First-principles data

LaPtSbO6 [P-31m] by r2SCAN+rVV10 (remark: doubtful: it includes the strain energy of another functional's geometry) → relative energy E_rel (reference: P312 ordering) 54.11 meV atom⁻¹